Calculated properties

crystal	symmetry	system	method	remark	result
ordered Mg0.125Cd0.875O	#156	vacancy on the Mg sublattice (VMg)	r²SCAN with HSE06 band edges	further charges may be stable	(+3/+2) defect level above the top of the valence band 0.06 eV; (+3/+2) defect level below the bottom of the conduction band 1.40 eV; (+2/0) defect level above the top of the valence band 0.76 eV; (+2/0) defect level below the bottom of the conduction band 0.70 eV; (-1/-2) defect level above the top of the valence band 1.12 eV; (-1/-2) defect level below the bottom of the conduction band 0.34 eV
(110)-oriented Ir19Mg10B16 surface	#217	Mg4Ir3B4 termination above 2 Ir and, on the other side, 2 Ir termination above B, Ir2B2 and MgIr2B	r²SCAN	-	mean surface energy γ 1.95 J/m2; mean tensile surface stress averaged over in-plane directions 1.4 N/m